Calculated properties

ordered Mg0.5Hg0.5Te (space group I-42d, no. 122), interstitial H; r²SCAN+rVV10 with HSE06 band edges; (+/-) defect level above the top of the valence band: 1.09 eV; (+/-) defect level below the bottom of the conduction band: 0.54 eV
chalcopyrite In0.5Ga0.5P, substitutional Mg on the In site; HSE06 hybrid DFT; (0/-) defect level above the top of the valence band: 0.04 eV; (0/-) defect level below the bottom of the conduction band: 1.93 eV
bridgmanite (MgSiO3) (space group Pnma, no. 62), native Si interstitial; HSE06 hybrid DFT (remark: further charges may be stable); (4+/2+) defect level above the top of the valence band: 3.21 eV; (4+/2+) defect level below the bottom of the conduction band: 4.73 eV; (2+/0) defect level above the top of the valence band: 6.01 eV; (2+/0) defect level below the bottom of the conduction band: 1.92 eV
Cs3Al2Sb3 (space group P21/m, no. 11), substitutional Gd on the Cs site, Wyckoff position 2e at (0.96, 0.25, 0.6); HSE06 hybrid DFT (remark: 4f levels left out); (2+/+) defect level above the top of the valence band: 0.52 eV; (2+/+) defect level below the bottom of the conduction band: 0.73 eV; (+/0) defect level above the top of the valence band: 0.78 eV; (+/0) defect level below the bottom of the conduction band: 0.48 eV
h-BN (space group P63/mmc), C on N's site; r²SCAN+rVV10 with HSE06 band edges (remark: further charges may be stable; The perfect crystal gains by a distortion that a defect or a carrier set off in another calculation, so it is probably unstable at 0 K, and these numbers are for the undistorted form); (0/-) defect level above the top of the valence band: 2.46 eV; (0/-) defect level below the bottom of the conduction band: 2.41 eV
α-Tb2S3, interstitial H; HSE06 hybrid DFT (remark: 4f levels left out); (+/-) defect level above the top of the valence band: 1.18 eV; (+/-) defect level below the bottom of the conduction band: 0.14 eV
ordered Hf0.5Zr0.5O2 (space group Pc, no. 7), substitutional Mg on the Hf site, compositionally ordered alloy; r2SCAN meta-GGA (remark: the host may rearrange around Mg_Hf(+1); a lower state of Mg_Hf(+1) may be missing; the host may rearrange around Mg_Hf(0)); (+/0) defect level above the top of the valence band: 0.12 eV
Sr4As2O (space group I4/mmm), O vacancy; DD-RSH-CAM (remark: further charges may be stable); (2+/+) defect level above the top of the valence band: 0.29 eV; (2+/+) defect level below the bottom of the conduction band: 1.78 eV; (+/0) defect level above the top of the valence band: 1.72 eV; (+/0) defect level below the bottom of the conduction band: 0.35 eV
BaAg2SnSeS3 (space group P1), Al on Sn's site; HSE06 hybrid DFT; (0/-) defect level above the top of the valence band: 0.04 eV; (0/-) defect level below the bottom of the conduction band: 1.17 eV
Ba2(BO3)Br (space group P-3m1, no. 164), Br monovacancy; HSE06 hybrid DFT; (+/0) defect level above the top of the valence band: 3.26 eV; (+/0) defect level below the bottom of the conduction band: 1.63 eV; (0/-) defect level above the top of the valence band: 4.35 eV; (0/-) defect level below the bottom of the conduction band: 0.54 eV
ordered Ba0.5Sr0.5ZnOSe (space group P3m1, no. 156), substitutional La on the Sr site; HSE06 hybrid DFT; (+/0) defect level above the top of the valence band: 3.11 eV; (+/0) defect level below the bottom of the conduction band: 0.03 eV
HfS2 (space group R-3m), Hf vacancy; HSE06 hybrid DFT; (0/2-) defect level above the top of the valence band: 1.41 eV; (0/2-) defect level below the bottom of the conduction band: 0.41 eV